{"formula": "Ge1 La1 Pt2 Si1", "sg": "Pmm2", "case": "+1.5% biaxial strain in the (100) plane", "xc": "GGA-PBEsol", "largest Si–ligand distance in the first coordination shell [Å]": 2.514, "ε⊥ (normal to the (100) plane) [%]": -1.388}
{"formula": "GeSi3C3Sn", "sg": "Pmm2", "case": "+1.5% uniaxial strain along [100]", "xc": "GGA-PBE", "largest Si–ligand distance in the first coordination shell [Å]": 1.937, "average transverse strain [%]": -0.374}
{"formula": "ordered MgCuSi0.5Ge0.5O4", "sg": "Imm2", "case": "+1.2% biaxial strain in the (100) plane", "xc": "GGA-PBEsol", "largest Si–ligand distance in the first coordination shell [Å]": 1.682, "ε⊥ (normal to the (100) plane) [%]": -0.970}
{"formula": "HfTi2SiO8", "sg": "Pm", "case": "+1.5% uniaxial strain along [010]", "xc": "r2SCAN meta-GGA", "largest Si–ligand distance in the first coordination shell [Å]": 1.915, "average transverse strain [%]": -0.457}
{"formula": "ordered Zr0.25Hf0.75Si", "sg": "Pmm2", "xc": "GGA-PBE", "largest Si–ligand distance in the first coordination shell [Å]": 3.241}
{"formula": "Ti4GeSi7", "sg": "C2", "case": "-1.5% uniaxial strain along [001]", "xc": "GGA-PBEsol", "largest Si–ligand distance in the first coordination shell [Å]": 3.198, "average transverse strain [%]": 0.244}
{"formula": "Si4 Ta1 W1", "sg": "Cmmm", "case": "-1.5% uniaxial strain along [001]", "xc": "GGA-PBEsol", "largest Si–ligand distance in the first coordination shell [Å]": 2.675, "average transverse strain [%]": 0.197}
{"formula": "ordered Tl3Si0.5Ge0.5F7", "sg": "Cmmm", "case": "+2.4% biaxial strain in the (100) plane", "xc": "r2SCAN meta-GGA", "largest Si–ligand distance in the first coordination shell [Å]": 1.707, "ε⊥ (normal to the (100) plane) [%]": -2.054}
{"formula": "Si4C3Ge", "sg": "Pmm2", "case": "at 2 GPa", "xc": "rev-vdW-DF2", "largest Si–ligand distance in the first coordination shell [Å]": 2.433, "volume change [%]": -2.813}
{"formula": "ZrTi6PtSi8", "sg": "Pm", "case": "+2.25% uniaxial strain along [001]", "xc": "r2SCAN meta-GGA", "largest Si–ligand distance in the first coordination shell [Å]": 3.335, "average transverse strain [%]": -0.626}
{"formula": "Hf3Ni2Si3", "sg": "Cmcm", "xc": "DFT-LDA", "largest Si–ligand distance in the first coordination shell [Å]": 2.791}
{"formula": "Ge2 Nb1 Si2 Ti3", "sg": "Pmmm", "xc": "GGA-PBEsol", "largest Si–ligand distance in the first coordination shell [Å]": 2.928}
{"formula": "C1 Ge1 Si2", "sg": "Pm", "case": "at 3 GPa", "xc": "GGA-PBEsol", "largest Si–ligand distance in the first coordination shell [Å]": 2.365, "volume change [%]": -2.320}
{"formula": "Ni3 Pt1 Si4", "sg": "Pm", "case": "+2.4% uniaxial strain along [001]", "xc": "r2SCAN meta-GGA", "largest Si–ligand distance in the first coordination shell [Å]": 2.747, "average transverse strain [%]": -0.743}
{"formula": "Ni1 Pd1 Si2", "sg": "P2_1", "case": "-1.5% uniaxial strain along [001]", "xc": "GGA-PBEsol", "largest Si–ligand distance in the first coordination shell [Å]": 3.059}
{"formula": "ordered Hf0.25Ti0.75Si", "sg": "Pmmm", "case": "-1.5% uniaxial strain along [001]", "xc": "GGA-PBEsol", "largest Si–ligand distance in the first coordination shell [Å]": 2.894, "average transverse strain [%]": 0.595}
{"formula": "ordered Sn0.75Si0.25O2", "sg": "P2/m", "case": "at 10 GPa", "xc": "r2SCAN meta-GGA", "largest Si–ligand distance in the first coordination shell [Å]": 1.902, "volume change [%]": -3.923}
{"formula": "Co1 Pt3 Si4", "sg": "P2_1/m", "case": "+3% biaxial strain in the (010) plane", "xc": "GGA-PBEsol", "largest Si–ligand distance in the first coordination shell [Å]": 3.147, "ε⊥ (normal to the (010) plane) [%]": -3.610}
{"formula": "TaV2NbSi4", "sg": "Pmmm", "case": "at 4 GPa", "xc": "GGA-PBEsol", "largest Si–ligand distance in the first coordination shell [Å]": 2.883, "volume change [%]": -2.155}
{"formula": "ZrNbRu2Si2", "sg": "Pm", "case": "+2% biaxial strain in the (010) plane", "xc": "r2SCAN meta-GGA", "largest Si–ligand distance in the first coordination shell [Å]": 2.801, "ε⊥ (normal to the (010) plane) [%]": -2.576}
{"formula": "GaGeSiO6", "sg": "P2", "case": "-1.5% biaxial strain in the (010) plane", "xc": "DFT-LDA", "largest Si–ligand distance in the first coordination shell [Å]": 1.611, "ε⊥ (normal to the (010) plane) [%]": 2.136}
{"formula": "Ge11Si", "sg": "Cm", "case": "-1% biaxial strain in the (010) plane", "xc": "GGA-PBEsol", "largest Si–ligand distance in the first coordination shell [Å]": 2.421, "ε⊥ (normal to the (010) plane) [%]": 0.508}
{"formula": "C54-titanium disilicide", "case": "at 6 GPa", "xc": "r2SCAN meta-GGA", "largest Si–ligand distance in the first coordination shell [Å]": 2.752, "volume change [%]": -3.707}
{"formula": "ordered Sn0.5Si0.5O2", "sg": "Cmmm", "case": "-0.5% biaxial strain in the (001) plane", "xc": "GGA-PBEsol", "largest Si–ligand distance in the first coordination shell [Å]": 1.870, "ε⊥ (normal to the (001) plane) [%]": 0.348}
{"formula": "TiGeSi", "sg": "Fdd2", "case": "+1% uniaxial strain along [010]", "xc": "GGA-PBEsol", "largest Si–ligand distance in the first coordination shell [Å]": 2.811, "average transverse strain [%]": -0.159}
{"formula": "LaTi3Si4", "sg": "Pm", "case": "-3.6% biaxial strain in the (010) plane", "xc": "r2SCAN meta-GGA", "largest Si–ligand distance in the first coordination shell [Å]": 3.098, "ε⊥ (normal to the (010) plane) [%]": 2.779}
{"formula": "Ti2SiGe", "sg": "Pmmm", "case": "-1.2% biaxial strain in the (100) plane", "xc": "GGA-PBE", "largest Si–ligand distance in the first coordination shell [Å]": 2.887, "ε⊥ (normal to the (100) plane) [%]": 1.086}
{"formula": "E-phase TiNiSi", "xc": "GGA-PBEsol", "largest Si–ligand distance in the first coordination shell [Å]": 2.610}
{"formula": "Ge15Si", "sg": "Pm", "case": "at 1 GPa", "xc": "GGA-PBEsol", "largest Si–ligand distance in the first coordination shell [Å]": 2.421, "volume change [%]": -1.371}
{"formula": "In2GeSiO7", "sg": "Cm", "case": "-1% uniaxial strain along [010]", "xc": "GGA-PBEsol", "largest Si–ligand distance in the first coordination shell [Å]": 1.655, "average transverse strain [%]": 0.351}
{"formula": "SnSi2O6", "sg": "C2", "case": "-2.4% biaxial strain in the (010) plane", "xc": "GGA-PBE", "largest Si–ligand distance in the first coordination shell [Å]": 1.652, "ε⊥ (normal to the (010) plane) [%]": 0.821}
{"formula": "ordered Ge0.5Sn0.5Si2N4", "sg": "P1", "case": "+1.2% uniaxial strain along [100]", "xc": "GGA-PBEsol", "largest Si–ligand distance in the first coordination shell [Å]": 1.819, "average transverse strain [%]": -0.249}